r²SCAN run on Mg2Si in Pnma, Ca_Mg (13-fold site), 1 in every 32 substituted finished: lattice parameter a = 7.025 Å, b-axis lattice constant = 4.211 Å, c = 8.014 Å, avg. dopant–NN distance (13 neighbors) = 3.223 Å, per-atom volume change ΔV/V0 = 1.067 %
LDA run on Ga6AlP5As2 in Cm, neutral Va_As (site 2 of 2), 42 atoms/cell (remark: doubtful) finished: net magnetic moment of the simulation cell (spin only) = 0.058 μB, maximum site-projected spin moment = 0.015 μB
SevenNet-l3i5 (machine-learned potential) run on Y6BS5 in C2/m finished: bulk modulus K = 88 GPa
DD-r²SCANH run on Sn2BO3Br in P321 finished: theoretical band-gap energy = 3.92 eV
r²SCAN+SOC run on Ag4AlGa3Se8 in P1 (remark: doubtful: it includes the strain energy of another functional's geometry) finished: ΔH_mix relative to AgAlSe2 (Pna21) and AgGaSe2 (Pna21) = 0.716 meV per atom
r²SCAN run on MgLa2NbO6 in R-3, (11-20) surface, 11.4 Å film finished: surface energy σ = 0.94 J/m2
GGA-PBEsol run on monoclinic Ga2S3, Mn_Ga (site 1 of 2), 1 in every 24 substituted finished: net magnetic moment of the simulation cell (spin only) = 4 μB, maximum site-projected spin moment = 3.449 μB
GGA-PBEsol run on V2Fe3Al, (101) film, about 11 Å thick ({310} on the underlying cubic axes) finished: vacuum work function = 3.89 eV
PBEsol+DMFT run on chalcopyrite CuInSe2, Fe_Cu, x_Fe = 12.5% finished: largest screened d-shell local moment in the paramagnetic phase = 2.844 μB, largest equal-time local magnetic moment of any d shell = 2.902 μB
r²SCAN run on rock-salt BaO in Fm-3m, Si_O, x_Si = 12.5% finished: net magnetic moment of the simulation cell (spin only) = 2 μB
r²SCAN run on In3Ga2Sn2(110) in C2/m, d_slab = 9.1 Å (remark: doubtful: it includes the strain energy of another functional's geometry) finished: surface energy σ = 0.34 J/m2
PET-OMat-S (machine-learned potential) run on WSi2C3 in I-4m2 finished: average volume per atom = 11.4 A^3/atom